* AlCl3 on H-precovered Co(0001) at one monolayer, H in fcc hollows, intact molecule, surface coverage 1.19 nm^-2: r²SCAN+rVV10 (remark: not checked against measurements) E_ads (vs. ½ Al2Cl6) 0.01 eV
* H-covered GaN(0001)-(2×2) surface with N adatoms, reaction AlCH3(g) → AlCH3* (adsorption of a growth species), lateral cell area of 1.05 nm²: HSE06-D3(BJ)//r²SCAN+rVV10 (remark: not checked against measurements; a bond of the slab itself opens; includes a rearrangement of the surface) ΔE_ads (negative when energetically favorable) -3.44 eV
* AlMe3 adsorbed on bare NiAl(110), coverage 1.08 per nm², intact: rev-vdW-DF2 (remark: the same calculation in r2SCAN+rVV10 missed its lab check) ΔE_ads relative to ½ Al2(CH3)6(g) -0.46 eV
* atomic chlorine on Cu(111), lowest-energy site at a coverage of 2.0 Cl/nm²: rev-vdW-DF2 (remark: this method missed its lab check on pure metals) adsorption energy (Cl taken from gaseous HCl minus ½ H2, negative if exothermic) -1.15 eV
* BH3 adsorbed on hydroxylated α-Al2O3(0001) with 15.3 × 10¹⁴ bridging OH per cm², intact molecule, surface coverage 0.73 nm^-2: ωB97M-V//r²SCAN+rVV10 (remark: not checked against measurements) E_ads (vs. ½ B2H6) -0.66 eV
* atomic fluorine on Ir(111), lowest-energy site at a coverage of 1.7 F/nm²: BEEF-vdW on rescaled rev-vdW-DF2 geometries (remark: the same calculation in rev-vdW-DF2 missed its lab check on pure metals) adsorption energy (F taken from gaseous HF minus ½ H2, negative if exothermic) 0.23 eV
* one H2 molecule on free-standing graphene with a 21.8° tilt boundary of pentagons and heptagons: rev-vdW-DF2 on r²SCAN+rVV10 geometries (remark: r2SCAN+rVV10 missed its lab check on the few such cases measured) physical adsorption energy (negative = energetically favorable) -0.057 eV
* AlCl3 adsorbed on H-terminated 4H-SiC(000-1), with one H on each top C atom, intact molecule, surface coverage 1.02 nm^-2: ωB97M-V//r²SCAN+rVV10 (remark: not checked against measurements) E_ads (vs. ½ Al2Cl6) 0.16 eV
* AlCl3 adsorbed on hydroxylated monoclinic ZrO2(001) with 7.5 × 10¹⁴ bridging OH per cm², intact molecule, surface coverage 0.93 nm^-2: ωB97M-V//r²SCAN+rVV10 (remark: not checked against measurements) E_ads (vs. ½ Al2Cl6) -2.24 eV
* AlMe3 adsorbed on bare monoclinic HfO2(001), coverage 0.95 per nm², intact: r²SCAN+rVV10 (remark: not checked against measurements; the surface is metastable, as it has a lower form; at best metastable, as a reacted form is lower in r2SCAN+rVV10) ΔE_ads relative to ½ Al2(CH3)6(g) -1.86 eV
* one Xe atom on free-standing graphene with a six-atom hole (one ring) whose 6 rim atoms are replaced by O: HSE06-D3(BJ) on r²SCAN+rVV10 geometries (remark: r2SCAN+rVV10 missed its lab check on the few such cases measured) physical adsorption energy (negative = energetically favorable) -0.209 eV
* monomeric TMA on silicon(100)-(2×1) with one Br atom on each dimer atom, intact molecule, surface coverage 0.85 nm^-2: rev-vdW-DF2//r²SCAN+rVV10 (remark: not checked against measurements; at best metastable, as a reacted form is lower in r2SCAN+rVV10) ΔE_ads relative to ½ Al2(CH3)6(g) 0.06 eV
* one CO molecule on free-standing monolayer h-BN with a triangular nine-atom hole (six B and three N) whose 9 rim atoms each carry one H: HSE06-D3(BJ) on r²SCAN+rVV10 geometries (remark: r2SCAN+rVV10 missed its lab check on the few such cases measured) adsorption energy (in its physisorption well on the way in, negative if bound) -0.194 eV, intrapore well energy relative to the isolated guest -0.194 eV, adsorption energy (in its physisorption well on the way out, negative if bound) -0.126 eV
* chlorine atom adsorbed on the Si termination of CoSi2(111), lowest-energy site at a coverage of 2.0 Cl/nm²: BEEF-vdW on rescaled rev-vdW-DF2 geometries (remark: the same calculation in rev-vdW-DF2 missed its lab check on pure metals; the thin clean slab is slightly more stable with its upper planes slid) adsorption energy (Cl taken from gaseous HCl minus ½ H2, negative if exothermic) -0.94 eV
* atomic carbon on Rh(111), lowest-energy site at a coverage of 1.8 C/nm²: r²SCAN+rVV10 on rescaled rev-vdW-DF2 geometries (remark: the same calculation in rev-vdW-DF2 missed its lab check on pure metals; the slab may have a lower magnetic state) chemisorption energy of C for μ_C = E(CH4) − 2 E(H2) (gas-phase references, negative if exothermic) 1.48 eV
* AlMe3 adsorbed on a free monolayer of MoSe2, intact molecule, surface coverage 0.66 nm^-2: HSE06-D3//r²SCAN+rVV10 (remark: not checked against measurements) ΔE_ads relative to ½ Al2(CH3)6(g) -0.29 eV
* AlMe3 adsorbed on α-cristobalite SiO2(101) with 4.9 single silanols per nm², coverage 0.61 per nm², intact: HSE06-D3//r²SCAN+rVV10 (remark: the same calculation in r2SCAN+rVV10 missed its lab check) ΔE_ads relative to ½ Al2(CH3)6(g) -0.63 eV
* atomic P on the Ru(0001) surface, 1.7 P atoms/nm², most stable site: r²SCAN+rVV10 on rescaled rev-vdW-DF2 geometries (remark: the same calculation in rev-vdW-DF2 missed its lab check on pure metals) E_ads(P) vs. PH3(g) − 3/2 H2(g) (exothermic if < 0) -2.28 eV
* O(ads) on the (Co,Si)-terminated (100) face of CoSi, lowest-energy site at a coverage of 1.3 O/nm²: rev-vdW-DF2 (remark: this method missed its lab check on pure metals; the clean slab may be magnetic) adsorption energy of O relative to H2O(g) − H2(g) (negative = exothermic) -0.49 eV
* trimethylaluminum (TMA) adsorbed on clean Cu2O(111), intact molecule, surface coverage 0.81 nm^-2: r²SCAN+rVV10 (remark: not checked against measurements; at best metastable, as a reacted form is lower in r2SCAN+rVV10) ΔE_ads relative to ½ Al2(CH3)6(g) -1.86 eV
* AlMe2Cl adsorbed on AlN(10-10), with one NH2 on each top Al and one H on each top N, intact molecule, surface coverage 1.08 nm^-2: HSE06-D3//r²SCAN+rVV10 (remark: not checked against measurements) adsorption energy referenced to half a gas-phase [AlMe2Cl]2 molecule -1.23 eV
* clean β2(2×4)-reconstructed GaAs(001), reaction GaCl(g) → GaCl* (adsorption of a growth species), lateral cell area of 2.55 nm²: HSE06-D3(BJ)//r²SCAN+rVV10 (remark: not checked against measurements) ΔE_ads (negative when energetically favorable) -1.65 eV
* one Ar atom on free-standing monolayer h-BN with a four-atom hole (one N and its three neighbours) whose 6 rim atoms each carry one H: RPBE-D3(0) on r²SCAN+rVV10 geometries (remark: r2SCAN+rVV10 missed its lab check on the few such cases measured) physical adsorption energy (negative = energetically favorable) -0.109 eV
* AlMe3 adsorbed on bare C54-TiSi2(001), intact molecule, surface coverage 0.64 nm^-2: r²SCAN+rVV10 (remark: not checked against measurements; the thin slab distorts; the surface is metastable, as it has a lower form; a bond of the surface opens) ΔE_ads relative to ½ Al2(CH3)6(g) -1.39 eV